Simulation summary

Al3Hf (I4/mmm), D022 structure
functional: PBEsol on rescaled r2SCAN geometries
remark: not checked against measurements
bulk ballistic conductance per unit area along [100] at 300 K: 0.521 ×10¹⁵ S/m²